Relaxed structures from a DFT study of interstitial Li in ZnO (P63mc)

They can include metastable forms, forms that only their symmetry keeps from distorting, and reference structures, such as a clean host or a free molecule. Many lattices were held, and may come from another functional. Learned potentials proposed many of the starting structures, and made any amorphous part.

A supercell with the defect (1 Li, 36 O and 36 Zn atoms, charge +1), relaxed in r2SCAN:
73
Lattice="1.6177 -8.4059 -5.2115 -1.6177 8.4059 -5.2115 9.7063 0 -5.2115" pbc="T T T"
O 8.102 -0.952 -13.622
Zn 9.749 -1.901 -13.081
Zn 8.086 0.919 -13.003
O 8.088 -4.682 -11.07
O 9.793 -1.921 -11.101
O 6.46 3.832 -11.091
O 8.056 6.567 -11.087
O 6.473 -1.83 -11.01
O 4.897 0.905 -11
O 8.041 0.9 -11.002
Zn 4.725 -1.018 -10.533
Zn 8.219 -1.02 -10.532
Zn 6.472 2.018 -10.531
Zn 9.728 -3.781 -10.446
Zn 6.47 -3.733 -10.445
Zn 1.581 -0.923 -10.44
Zn 3.253 1.862 -10.419
Zn 4.828 4.689 -10.386
Zn 8.106 4.709 -10.449
Li 6.474 0.009 -9.25
O 6.462 -3.751 -8.467
O 3.258 -3.71 -8.454
O 9.697 -3.706 -8.472
O 1.649 -0.932 -8.466
O 4.936 -0.879 -8.501
O 8.005 -0.881 -8.499
O 6.472 1.781 -8.495
O 8.086 4.635 -8.474
O 1.601 4.663 -8.478
O 8.09 -6.542 -8.409
O -0.021 1.866 -8.428
O 3.206 1.884 -8.443
O 4.861 4.652 -8.418
Zn 8.095 -4.653 -7.86
Zn 9.656 -1.835 -7.855
Zn 1.567 6.522 -7.865
Zn 6.473 -7.482 -7.789
Zn 4.849 -4.683 -7.816
Zn 1.642 -4.647 -7.831
Zn 3.29 -1.835 -7.848
Zn 1.596 0.932 -7.817
Zn -0.018 3.746 -7.833
Zn 6.48 3.685 -7.837
Zn 3.208 3.753 -7.816
Zn 4.858 6.523 -7.796
Zn 6.468 -1.961 -7.738
Zn 4.767 0.99 -7.735
Zn 8.179 0.991 -7.736
O 1.641 -4.688 -5.858
O 3.278 -1.862 -5.87
O -0.026 3.714 -5.856
O 1.532 6.485 -5.883
O 3.252 -7.468 -5.841
O 4.873 -4.68 -5.841
O 6.465 -1.851 -5.801
O 1.61 0.936 -5.841
O 4.846 0.946 -5.797
O 8.094 0.947 -5.799
O 3.23 3.74 -5.841
Zn 1.647 -6.534 -5.187
Zn 3.248 -3.735 -5.243
Zn 1.665 -0.933 -5.237
Zn 4.851 -0.919 -5.166
Zn 8.083 -0.921 -5.175
Zn -0.02 1.852 -5.216
Zn 3.211 1.882 -5.189
Zn 6.469 1.875 -5.174
Zn 1.591 4.628 -5.215
O 1.582 -0.924 -3.263
O 4.844 -0.95 -3.191
O 0.03 1.886 -3.241
O 3.25 1.858 -3.218
Zn 1.632 0.931 -2.604

A supercell with the defect (1 Li, 36 O and 36 Zn atoms, charge +1), relaxed in HSE06:
73
Lattice="1.6177 -8.4059 -5.2115 -1.6177 8.4059 -5.2115 9.7063 0 -5.2115" pbc="T T T"
O 8.1 -0.95 -13.625
Zn 9.744 -1.898 -13.076
Zn 8.09 0.922 -13.013
O 8.088 -4.682 -11.07
O 9.78 -1.912 -11.095
O 6.46 3.816 -11.085
O 8.057 6.563 -11.084
O 6.472 -1.836 -11.016
O 4.892 0.909 -11.006
O 8.051 0.906 -11.01
Zn 4.739 -1.008 -10.533
Zn 8.204 -1.009 -10.53
Zn 6.474 1.998 -10.528
Zn 9.724 -3.774 -10.446
Zn 6.47 -3.736 -10.444
Zn 1.582 -0.925 -10.44
Zn 3.249 1.862 -10.42
Zn 4.831 4.683 -10.391
Zn 8.102 4.703 -10.448
Li 6.47 0.005 -9.214
O 6.464 -3.753 -8.465
O 3.259 -3.71 -8.454
O 9.696 -3.708 -8.47
O 1.645 -0.933 -8.464
O 4.936 -0.879 -8.498
O 8.003 -0.882 -8.496
O 6.472 1.778 -8.492
O 8.087 4.638 -8.472
O 1.602 4.666 -8.474
O 8.091 -6.542 -8.412
O -0.017 1.868 -8.431
O 3.208 1.882 -8.443
O 4.86 4.649 -8.421
Zn 8.095 -4.657 -7.856
Zn 9.661 -1.839 -7.853
Zn 1.57 6.524 -7.861
Zn 6.475 -7.481 -7.797
Zn 4.85 -4.683 -7.817
Zn 1.643 -4.648 -7.831
Zn 3.283 -1.838 -7.848
Zn 1.597 0.932 -7.818
Zn -0.016 3.746 -7.833
Zn 6.48 3.69 -7.838
Zn 3.208 3.752 -7.818
Zn 4.857 6.522 -7.804
Zn 6.467 -1.963 -7.74
Zn 4.767 0.989 -7.736
Zn 8.18 0.99 -7.74
O 1.637 -4.683 -5.857
O 3.274 -1.86 -5.869
O -0.023 3.719 -5.854
O 1.542 6.493 -5.877
O 3.25 -7.469 -5.841
O 4.868 -4.679 -5.84
O 6.464 -1.855 -5.802
O 1.613 0.936 -5.841
O 4.848 0.945 -5.797
O 8.096 0.946 -5.802
O 3.23 3.741 -5.841
Zn 1.646 -6.53 -5.192
Zn 3.246 -3.733 -5.241
Zn 1.659 -0.933 -5.237
Zn 4.85 -0.921 -5.17
Zn 8.083 -0.924 -5.179
Zn -0.012 1.857 -5.217
Zn 3.215 1.883 -5.191
Zn 6.471 1.875 -5.179
Zn 1.594 4.634 -5.217
O 1.583 -0.925 -3.261
O 4.844 -0.949 -3.193
O 0.031 1.886 -3.239
O 3.25 1.859 -3.218
Zn 1.634 0.93 -2.606

A supercell with the defect (1 Li, 36 O and 36 Zn atoms, charge +1), relaxed in PBEsol:
73
Lattice="1.6177 -8.4059 -5.2115 -1.6177 8.4059 -5.2115 9.7063 0 -5.2115" pbc="T T T"
O 8.1 -0.95 -13.626
Zn 9.745 -1.899 -13.079
Zn 8.088 0.921 -13.006
O 8.088 -4.68 -11.071
O 9.79 -1.918 -11.1
O 6.461 3.829 -11.09
O 8.058 6.564 -11.086
O 6.472 -1.831 -11.012
O 4.895 0.907 -11.003
O 8.047 0.904 -11.006
Zn 4.725 -1.016 -10.532
Zn 8.217 -1.016 -10.529
Zn 6.473 2.015 -10.528
Zn 9.726 -3.778 -10.445
Zn 6.471 -3.732 -10.445
Zn 1.58 -0.923 -10.438
Zn 3.252 1.861 -10.42
Zn 4.828 4.687 -10.388
Zn 8.107 4.707 -10.446
Li 6.469 0.005 -9.236
O 6.462 -3.755 -8.469
O 3.258 -3.711 -8.455
O 9.698 -3.708 -8.472
O 1.647 -0.933 -8.465
O 4.93 -0.882 -8.498
O 8.008 -0.885 -8.496
O 6.471 1.786 -8.492
O 8.086 4.637 -8.472
O 1.601 4.664 -8.476
O 8.091 -6.542 -8.413
O -0.019 1.866 -8.431
O 3.205 1.884 -8.446
O 4.86 4.653 -8.42
Zn 8.096 -4.656 -7.859
Zn 9.658 -1.838 -7.852
Zn 1.569 6.523 -7.864
Zn 6.475 -7.482 -7.79
Zn 4.849 -4.684 -7.815
Zn 1.642 -4.648 -7.829
Zn 3.286 -1.837 -7.846
Zn 1.596 0.931 -7.816
Zn -0.017 3.745 -7.832
Zn 6.479 3.688 -7.837
Zn 3.209 3.753 -7.817
Zn 4.858 6.524 -7.798
Zn 6.467 -1.966 -7.738
Zn 4.764 0.991 -7.734
Zn 8.181 0.992 -7.738
O 1.64 -4.685 -5.858
O 3.275 -1.863 -5.869
O -0.024 3.715 -5.856
O 1.533 6.486 -5.883
O 3.251 -7.469 -5.842
O 4.871 -4.68 -5.842
O 6.465 -1.852 -5.802
O 1.613 0.937 -5.842
O 4.848 0.946 -5.797
O 8.095 0.946 -5.801
O 3.232 3.741 -5.843
Zn 1.646 -6.532 -5.189
Zn 3.247 -3.734 -5.24
Zn 1.664 -0.931 -5.235
Zn 4.85 -0.92 -5.169
Zn 8.083 -0.923 -5.178
Zn -0.016 1.854 -5.217
Zn 3.214 1.884 -5.189
Zn 6.471 1.877 -5.177
Zn 1.593 4.628 -5.215
O 1.582 -0.926 -3.262
O 4.844 -0.949 -3.194
O 0.032 1.886 -3.242
O 3.25 1.857 -3.219
Zn 1.633 0.929 -2.605

A supercell with the defect (1 Li, 36 O and 36 Zn atoms, charge +1), relaxed in RPBE:
73
Lattice="1.6177 -8.4059 -5.2115 -1.6177 8.4059 -5.2115 9.7063 0 -5.2115" pbc="T T T"
O 8.103 -0.953 -13.612
Zn 9.753 -1.905 -13.09
Zn 8.085 0.918 -12.987
O 8.086 -4.678 -11.07
O 9.813 -1.931 -11.109
O 6.456 3.858 -11.098
O 8.049 6.575 -11.088
O 6.473 -1.814 -10.994
O 4.911 0.897 -10.984
O 8.028 0.892 -10.986
Zn 4.701 -1.032 -10.539
Zn 8.243 -1.033 -10.529
Zn 6.473 2.047 -10.531
Zn 8.112 4.717 -10.451
Zn 9.731 -3.789 -10.447
Zn 6.47 -3.722 -10.45
Zn 1.574 -0.92 -10.438
Zn 3.264 1.857 -10.417
Zn 4.822 4.702 -10.38
Li 6.469 0.007 -9.313
O 3.259 -3.709 -8.453
O 6.458 -3.748 -8.473
O 9.699 -3.701 -8.474
O 1.654 -0.932 -8.465
O 4.934 -0.878 -8.509
O 8.003 -0.881 -8.503
O 6.47 1.783 -8.5
O 8.084 4.629 -8.477
O 1.599 4.657 -8.484
O 8.09 -6.542 -8.4
O -0.025 1.861 -8.425
O 3.208 1.882 -8.443
O 4.863 4.655 -8.411
Zn 8.093 -4.648 -7.868
Zn 3.299 -1.832 -7.851
Zn 9.648 -1.831 -7.855
Zn 1.559 6.517 -7.874
Zn 6.476 -7.483 -7.773
Zn 4.852 -4.683 -7.816
Zn 1.643 -4.65 -7.832
Zn 1.597 0.932 -7.816
Zn -0.02 3.743 -7.836
Zn 6.479 3.678 -7.838
Zn 3.208 3.752 -7.818
Zn 4.859 6.524 -7.781
Zn 6.465 -1.954 -7.74
Zn 4.774 0.985 -7.736
Zn 8.171 0.988 -7.739
O 1.646 -4.694 -5.859
O 3.287 -1.864 -5.872
O -0.033 3.703 -5.859
O 1.511 6.468 -5.891
O 3.259 -7.466 -5.841
O 4.879 -4.684 -5.84
O 6.461 -1.839 -5.8
O 1.61 0.939 -5.84
O 4.849 0.95 -5.794
O 8.091 0.951 -5.797
O 3.232 3.744 -5.842
Zn 1.649 -6.54 -5.186
Zn 3.252 -3.738 -5.249
Zn 1.677 -0.931 -5.239
Zn 4.85 -0.912 -5.154
Zn 8.078 -0.915 -5.166
Zn -0.027 1.841 -5.215
Zn 3.214 1.887 -5.188
Zn 6.469 1.881 -5.167
Zn 1.585 4.612 -5.213
O 1.576 -0.924 -3.266
O 4.842 -0.953 -3.178
O 0.03 1.884 -3.241
O 3.256 1.855 -3.215
Zn 1.634 0.93 -2.605
